[HSE06] monoclinic HfO2 (P2_1/c), Si(Hf)–Li(i), charge 0, spin 1/2, about C1 symmetry, nucleus: O with 1 Si at 1.64 Å and 2 Hf at 2.10 to 2.18 Å, 1.64 Å from the atom with the most spin (remark: this charge is never the stable one): atomic p spin population ρp (PAW sphere) = 0.042 electrons